compound & symmetry & functional & remark & heat of formation [eV atom⁻¹] \\
\hline
In2 S1 Se1 & P6$_{3}$mc & r2SCAN & doubtful: it includes the strain energy of another functional's geometry & -0.69 \\
S1 Se1 Sn1 Zn1 & R3m & rVV10 & doubtful: it includes the strain energy of another functional's geometry & -0.53 \\
Ni1 Pt1 Ru2 & Cm & LDA & doubtful: it includes the strain energy of another functional's geometry & 0.06 \\
AlInGa4As6 & Cm & PET-OMAD-S (machine-learned potential) & - & -0.30 \\